CeTh$_3$O$_8$ (I$\bar{4}$3m); HSE06; theoretical least direct gap: 3.60 eV
LiCuMgSe2 (P3m1); r2SCAN; shear modulus: 32 GPa; Young's modulus: 82 GPa
TlNb$_8$P$_4$Se$_8$ (P$\bar{6}$m2); r2SCAN+rVV10; volume: 22 Å³/atom
Be$_2$Ga$_5$P$_5$Se$_2$ (Imm2), carriers: holes; HSE06 with spin-orbit coupling where it matters, at 300 K; density-of-states mass of the holes in HSE06: 0.77 mₑ